First-principles data

According to HSE06, interstitial H in amorphous In-Ga-Sn oxide (In:Ga:Sn = 1:1:1) (mean over sites) (remark: a learned potential made the glass; not checked against measurements; some of its traps are shallow in r2SCAN, and may ionise in a larger cell) has an energy as a hydroxyl beside two trapped electrons less that as a hydride (charge -1) of -1.07 eV.

According to HSE06, interstitial H in amorphous In-Si oxide (In:Si = 5:1) (mean over sites) (remark: a learned potential made the glass; not checked against measurements; some of its traps are shallow in r2SCAN, and may ionise in a larger cell) has an energy as a hydroxyl beside two trapped electrons less that as a hydride (charge -1) of -0.74 eV.

According to HSE06 (relaxed in HSE06), interstitial H in amorphous In-Mg-Zn oxide (In:Mg:Zn = 3:1:2) (mean over sites) (remark: a learned potential made the glass; not checked against measurements; some of its traps are shallow in r2SCAN, and may ionise in a larger cell) has an energy as a hydroxyl beside two trapped electrons less that as a hydride (charge -1) of -0.55 eV.

At the HISS level, amorphous indium scandium oxide (In:Sc = 5:1 in atomic ratio) with interstitial hydrogen (site-averaged value) (remark: a learned potential made the glass; not checked against measurements; some of its traps are shallow in r2SCAN, and may ionise in a larger cell) shows an energy as a hydroxyl beside two trapped electrons less that as a hydride (charge -1) of -0.24 eV.

According to HSE06, the H_i defect in amorphous In-Ga-Sn-Zn oxide (In:Ga:Sn:Zn = 2:1:1:2) (site-averaged value) (remark: a learned potential made the glass; not checked against measurements; some of its traps are shallow in r2SCAN, and may ionise in a larger cell) has an energy as a hydroxyl beside two trapped electrons less that as a hydride (charge -1) of -0.54 eV.

According to HSE06, interstitial H in amorphous In-Y oxide (In:Y = 5:1) (mean over sites) (remark: a learned potential made the glass; not checked against measurements; some of its traps are shallow in r2SCAN, and may ionise in a larger cell) has an energy as a hydroxyl beside two trapped electrons less that as a hydride (charge -1) of -0.44 eV.